Simulation summary

Ta3VO10 in Pm was studied in PBE, where its hole mass (harmonic mean over directions) equals 3.012 m_e.
BaCaZr2O6 in Amm2, no. 38 was studied in PBEsol (remark: doubtful), where its hole mass (harmonic mean over directions) equals 1.830 m_e.
Within PBE, SnPbGeSi3N8 in Pm (+2% biaxial strain in the (001) plane, other dimensions held) (remark: doubtful) is found to have a hole mass (harmonic mean over directions) of 1.990 m_e.
Within PBE, Na3AuI4 in R-3m, no. 166 is found to have a hole mass (harmonic mean over directions) of 0.965 m_e.
ZrSiO4 in I41/amd (+0.75% uniaxial strain along [001]) was studied in WC (remark: doubtful: the differences between the cells may be largely numerical noise or rounding), where its hole mass (harmonic mean over directions) equals 2.132 m_e.
InAl2N3 in Cm, no. 8 ((100) biaxial strain, ε = +1.6%) was studied in PBE (remark: doubtful), where its hole mass (harmonic mean over directions) equals 1.157 m_e.
Ba2HfSi2O8 in P4bm, no. 100 was studied in r²SCAN+rVV10 (remark: doubtful), where its hole mass (harmonic mean over directions) equals 4.591 m_e.
TaNbSb2O10 in Pm was studied in vdW-DF-C09, where its hole mass (harmonic mean over directions) equals 2.505 m_e.